Computed values

Formula, Space group, Case, Method, Remark, Calculated band gap [eV]
monoclinic GaAl4As4Sb, C2, -, EV93, -, 1.37
trigonal NiBiTe(11-20) slab, P3m1, 16.0-Å-thick slab, r2SCAN+rVV10, -, 0.00
tetragonal Rb2N3I(100) slab, P4/mbm, 12.4-Å-thick slab, HISS, -, 5.32
trigonal SrAu2AgAl2(10-10) slab, P-3m1, 11.5-Å-thick slab, PBEsol, -, 0.00
orthorhombic PdPt3Ge2, Pmc21, -, HSE06, -, 0.00
tetragonal Be2SnGeP4(100) slab, I-4, 10.5-Å-thick slab, PBEsol, "doubtful: the cells may differ in a second way, such as a distortion that only some of them made, so their differences needn't come from the stated change", 0.70
PdAuAl4, -, "(101) film, about 14 Å thick ({111} on the underlying cubic axes)", r²SCAN, -, 0.00
tetragonal In2SbBi(110) slab, I-42d, 4.7-Å-thick slab, GW (G0W0 from r2SCAN), -, 1.98
monoclinic Ge4SSe2Te, Pm, "2D sheet, 1L", evGW0@r2SCAN, -, 2.47
hexagonal Ru3Ir(11-20) slab, P-6m2, 4.0-Å-thick slab, HSE06, -, 0.00
trigonal Ba2SrZr2PbO9, P-3m1, -, mBEEF, -, 3.19
monoclinic Ti2V6C4As3P, Cm, -, HSE06, -, 0.00